Crystal & Space group & Case & Functional & Remark & Valence band maximum below the vacuum level [eV] \\
\hline
CeH2P2O6 & P-3m1 & free-standing 2D crystal, number of layers: 2 & HISS & - & 8.48 \\
ZrS$_2$Br$_2$ & - & substitutional antimony impurity at the sulfur site (site 1 of 2) in a sheet, 25% Sb & r²SCAN & doubtful & 5.71 \\